DFT results

[PET-OMAD-S (machine-learned potential)] TeSe3 in Cmmm: alloy formation energy referenced to the Cmmm phases of tellurium and selenium = -17.11 meV atom⁻¹
[r²SCAN+D3(BJ)] TeSe in P4/mmm (remark: doubtful: it includes the strain energy of another functional's geometry): alloy formation energy referenced to the Cmmm phases of tellurium and selenium = -14.00 meV atom⁻¹